DFT results

reaction Ir(acac)3* → Ir(CH3C(O)CC(CH3)O)(acac)2* + H* on Ir(111) precovered with 3.7 NH per nm², 1.61 nm² cell, acac: acetylacetonate | rev-vdW-DF2 (remark: this method missed its lab check on clean surfaces' barriers; the layer rearranges into a higher form than its reference, and a lower one may exist; the search may have missed a lower arrangement of the layer; any barrier to entering the layer is left out) | energy of the transition state relative to the gas-phase reactant: -0.60 eV
NH3(ads) → NH2(ads) + H(ads) on acetylacetonate-covered Ru(0001) (1.9 ligands/nm²), 1.59 nm² cell, acac: acetylacetonate | rev-vdW-DF2 (remark: this method missed its lab check on clean surfaces' barriers; the barrier may be too high, as the path starts above the reactants' lowest state; any barrier to entering the layer is left out) | energy of the transition state relative to the gas-phase reactant: 0.15 eV